DFT results

compound & symmetry & case & method & remark & result \\
\hline
hexagonal Ga1 N2 P1 Zr4 (11$\bar{2}$0) surface & P$\bar{6}$m2 & film 6.6 angstroms in thickness & LDA & - & work function 3.4 eV \\
hexagonal Ge3 Hf5 & P6$_{3}$/mcm & Au$_{Hf}$ defect (15-fold site), 1 out of 20 & OFR2 & - & density of states within about 0.4 eV of the Fermi level 0.494 states/eV per atom \\
K3TiTa2O9 & P-3m1 & neutral O vacancy (next to 1 Ta and 1 Ti), 30-atom cell & r2SCAN & - & density of states within about 0.4 eV of the Fermi level 0.000 states/eV per atom \\
rhombohedral SrI$_{2}$ (strontium iodide) & R$\bar{3}$m & freestanding sheet, layer count 1 & MACE-MPA-0+D3(BJ) (machine-learned potential) & - & cleavage energy 0.2 J/m² \\
monoclinic Ga1 O5 Sc1 Sr2 & Cm & Pb$_{Ga}$ defect, 1 out of 4 & PBEsol & doubtful: it relaxed to a cell whose proportions differ from the given one's by over 8% & net spin moment of the cell 1 μB; largest spin moment on one atom 0.168 μB \\
triclinic Cu1 O8 P2 Zn2 (001) surface & P$\bar{1}$ & film 6.1 angstroms in thickness & r2SCAN & - & ionization energy 7.7 eV \\
hexagonal Cu2 In3 Y3 (10$\bar{1}$0) surface & P$\bar{6}$2m & film 6.5 angstroms in thickness & LDA & doubtful: it includes the strain energy of another functional's geometry & surface energy 1.6 J/m² \\
monoclinic Ba1 K2 S4 Th1 & P2/m & Nb$_{Th}$ defect, 1 out of 4 & PBEsol & - & substitution energy 4.2 eV \\
tetragonal B1 Cu1 Hg2 Se4 & I$\bar{4}$ & Cd$_{Cu}$ defect, 1 out of 5 & PBEsol & - & substitution energy 0.0 eV \\
tetragonal Te1 Ti2 (101) surface & I4/mmm & film 13.0 angstroms in thickness & r²SCAN+SOC & doubtful: it includes the strain energy of another functional's geometry & surface energy 1.7 J/m² \\
monoclinic Al4 Cu2 Ti3 (010) surface & C2/m & film 6.4 angstroms in thickness & HSE06 & - & density of states within about 0.2 eV of the Fermi level 0.555 states/eV per atom \\
orthorhombic Pd3 Sb2 & Ibam & V$_{Sb}^{×}$ defect, 30-atom host supercell, Pd-rich regime & HSE06 & doubtful: it includes the strain energy of another functional's geometry & formation energy 0.9 eV \\
monoclinic Ca2 O12 Pd2 Se1 Te1 & C2 & - & HSE06 & - & energy of mixing from CaPdSeO6 and CaPdTeO6 in the P312 structure 2.631 meV/atom \\
Cr3Ir & Pm-3n & Al substituting for Ir, 1 in 8 & r2SCAN & - & lattice constant a 4.606 Å; mean distance from the doped site to its 12 nearest neighbours 2.553 Å; change in volume per atom -0.335 % \\
trigonal Al3 Ga5 Se7 Te1 & P3m1 & Sb$_{Se}$ defect (site 4 of 7), 3.57% Sb doping & r²SCAN+D3(BJ)-ATM & doubtful: the moment doesn't fit the electron count, so bands are partly filled on this k-mesh & net spin moment of the cell 0.870 μB; largest spin moment on one atom 0.119 μB \\
rhombohedral I2 O1 Th1 & R3m & - & r²SCAN+D3(BJ) & - & electron effective mass 0.70 electron masses \\
NbSnTe3Se & Pm & - & rev-vdW-DF2 & - & calculated band gap 0.0 eV \\
tetragonal UOTe (uranium oxytelluride) & P4/nmm & S$_{O}$ defect, 1 out of 8 & r2SCAN & doubtful: it includes the strain energy of another functional's geometry & substitution energy 3.2 eV \\
orthorhombic ordered Sn$_{0.5}$Si$_{0.5}$O$_{2}$ & Cmmm & - & HSE06@PBE & - & calculated band gap 4.1 eV \\
rhombohedral Al1 C1 O1 Y1 (11$\bar{2}$0) surface & R$\bar{3}$m & film 8.6 angstroms in thickness & LDA & - & electron affinity 2.8 eV \\
Nb2VMo5 & I4/mmm & Ta substituting for Nb, 25% Ta & HSE06 & - & density of states within about 0.4 eV of the Fermi level 0.503 states/eV per atom \\
triclinic Ag2 Ga1 In1 Se1 Te3 & P1 & - & MACE-MPA-0 (machine-learned potential) & - & shear modulus (Hill average) 13.11 GPa; Young's modulus (Hill average) 35.23 GPa; highest zone-centre vibration of the computed cell 196.8 cm⁻¹; energy of mixing from Ag2Ga2SeTe3 and Ag2In2SeTe3 in the C2 structure -0.546 meV/atom; Poisson's ratio (Hill average) 0.344; longitudinal speed of sound in a polycrystal 3.130 km/s \\
VCr2 & Cmcm & (010) surface, 12.2 Å film & LDA & - & density of states within about 0.2 eV of the Fermi level 0.806 states/eV per atom \\
monoclinic B1 S2 Se3 Y6 (010) surface & C2/m & film 11.7 angstroms in thickness & HSE06 & doubtful: it includes the strain energy of another functional's geometry & surface energy 0.9 J/m² \\